DFT results

Formula & Case & Theory & Remark & Oxygen K-edge absorption peak energy (5th of 5 peaks) [eV] \\
\hline
amorphous InGaZnO4 & O atom (neighbours Zn at 1.98 Å (which has 4 O), In at 2.08 Å (5 O), In at 2.13 Å (4 O), Ga at 2.32 Å (4 O); 2.23 Å from the defect) at an O vacancy (charge 0; the missing O was bonded to 1 In, 2 Ga and 1 Zn; nearest metals Ga at 1.5 Å, Ga at 1.7 Å, Zn at 2.2 Å, In at 2.4 Å and Ga at 3.5 Å), 1 eV broadening, energy scale calibrated to ZnO's measured peak & LAK with a full core hole on r2SCAN geometries & such values missed their lab check; a learned potential made the glass & 540.9 \\